{"formula": "low quartz (silicon(IV) oxide)", "case": "O-site S next to the O vacancy, charge -1, spin 1/2, about C1 symmetry, nucleus: O with 2 Si at 1.58 to 1.68 Å, 3.8 Å from the atom with the most spin", "xc": "DD-PBE0 on HSE06 geometries", "remark": "a lower, rearranged state exists", "isotropic hyperfine interaction with the oxygen-17 nucleus [MHz]": -100, "¹⁷O anisotropic HFCC A_aniso (A∥ = A_iso + 2A_aniso) [MHz]": -7.67, "nuclear quadrupole coupling constant of ¹⁷O [MHz]": -5.30, "integrated spin magnetization in the atom's Voronoi volume [electrons]": 0.067}
{"formula": "monoclinic HfO2", "sg": "P21/c", "case": "Al on Hf's site next to Sn on Hf's site, charge 0, spin 1/2, about C1 symmetry, nucleus: O with 1 Al at 1.93 Å and 2 Hf at 2.02 to 2.04 Å, 2.63 Å from the atom with the most spin", "xc": "HSE06", "remark": "a lower, rearranged state exists", "isotropic hyperfine interaction with the oxygen-17 nucleus [MHz]": -3.37, "¹⁷O anisotropic HFCC A_aniso (A∥ = A_iso + 2A_aniso) [MHz]": -4.95, "nuclear quadrupole coupling constant of ¹⁷O [MHz]": -0.62, "quadrupolar asymmetry parameter ηQ": 0.37, "integrated spin magnetization in the atom's Voronoi volume [electrons]": 0.025, "s contribution to the site's PAW-sphere spin magnetisation [electrons]": 0.001}
{"formula": "monoclinic ZrO2", "sg": "P21/c", "case": "Ge on Zr's site next to Ge on Zr's site, charge -1, spin 1/2, about C1 symmetry, nucleus: O with 1 Ge at 1.87 Å and 2 Zr at 2.09 to 2.11 Å, 1.87 Å from the atom with the most spin", "xc": "r2SCAN on HSE06 geometries", "remark": "this charge is never the stable one; in a test radical the isotropic part was over 25% off the all-electron value", "isotropic hyperfine interaction with the oxygen-17 nucleus [MHz]": -20.8, "¹⁷O anisotropic HFCC A_aniso (A∥ = A_iso + 2A_aniso) [MHz]": -9.74}
{"formula": "alpha-aluminium oxide", "sg": "R-3c, No. 167", "case": "Al-site Ca next to the H interstitial, charge -1, spin 1/2, about C1 symmetry, nucleus: O with 4 Al at 1.86 to 2.01 Å and 1 H at 2.01 Å, 2.01 Å from the atom with the most spin", "xc": "r2SCAN on HSE06 geometries", "remark": "this charge is never the stable one; in a test radical the isotropic part was over 25% off the all-electron value", "isotropic hyperfine interaction with the oxygen-17 nucleus [MHz]": -45.6, "¹⁷O anisotropic HFCC A_aniso (A∥ = A_iso + 2A_aniso) [MHz]": -10.3}